Calculations on Al1 La2 O6 Rh1 (space group R-3) (temperature: 300) with Boltzmann equation in PET-MAD (on a structure that the potential relaxed and DFT didn't) yield a mean lattice thermal conductivity at 300 K by the Boltzmann equation in a learned potential of 2.70 W/(m K), a lattice thermal conductivity in its best direction at 300 K by the Boltzmann equation in a learned potential of 3.30 W/(m K), a lattice thermal conductivity in its worst direction at 300 K by the Boltzmann equation in a learned potential of 2.40 W/(m K), a ratio of the best direction's lattice thermal conductivity to the worst's at 300 K by the Boltzmann equation in a learned potential of 1.39, a mean lattice thermal conductivity with one isotope of each element at 300 K by the Boltzmann equation in a learned potential of 2.70 W/(m K) and a mean width of the phonons, as a share of their frequency, at 300 K by the Boltzmann equation in a learned potential of 3.7 %. With Boltzmann equation in PET-MAD, on a structure that the potential relaxed and DFT didn't, we obtain for beryllium hydride (BeH2) (space group P3_121) (temperature: 300) a mean lattice thermal conductivity at 300 K by the Boltzmann equation in a learned potential of 8.61 W/(m K), a lattice thermal conductivity in its best direction at 300 K by the Boltzmann equation in a learned potential of 12.42 W/(m K), a lattice thermal conductivity in its worst direction at 300 K by the Boltzmann equation in a learned potential of 6.70 W/(m K), a ratio of the best direction's lattice thermal conductivity to the worst's at 300 K by the Boltzmann equation in a learned potential of 1.85, a mean lattice thermal conductivity with one isotope of each element at 300 K by the Boltzmann equation in a learned potential of 8.61 W/(m K) and a mean width of the phonons, as a share of their frequency, at 300 K by the Boltzmann equation in a learned potential of 4.9 %.